DFT results

Compound, Space group, Case, Theory, Remark, Ionization potential [eV], expt.
Ca2RhF8, "C2/m, No. 12", "(001) slab, 12.7 Å thick film", DFT-HSE06, -, 7.83, -
Ta2VO6, C2/m, "(010) surface, 5.6 Å film", DFT-PBEsol, -, 2.81, -
Hg3ZnS4, "Cm, No. 8", "(010) slab, 8.1 Å thick film", DFT-PBEsol, -, 5.69, -
InAs (indium(III) arsenide), "P4_2/mnm, No. 136", "(001) slab, 8.6 Å thick film", DFT-HSE06, -, 5.47, InAs (F-43m): ionisation energy = 5.3 eV (photoemission threshold)
In5P2As3, I-4m2, "(100) surface, 4.2 Å film", DFT-r2SCAN, -, 5.35, -
Nb2Sn3S6Se4, "Cm, No. 8", "two-dimensional (2D) nanosheet, N = 2 layers", TASK, doubtful, 5.61, -
ThTlTe2Br, "P2_1/m, No. 11", "(100) slab, 9.1 Å thick film", DFT-r2SCAN, -, 6.08, -
Zn2NBr, "Pna2_1, No. 33", "(100) slab, 9.3 Å thick film", SOGGA, -, 5.62, -
Al3B2As5, "Imm2, No. 44", "(100) slab, 7.4 Å thick film", GAM, -, 5.02, -
CsSnF3 (cesium tin fluoride), "Pnma, No. 62", "(010) slab, 4.5 Å thick film", HISS+SOC, -, 6.46, -
Ga5PAs3Sb, "Cm, No. 8", "(010) slab, 4.0 Å thick film", DFT-PBEsol, -, 5.18, -
CuGaTe2 (copper gallium telluride), "P3m1, No. 156", "(11-20) slab, 4.2 Å thick film", DFT-r2SCAN, -, 5.26, -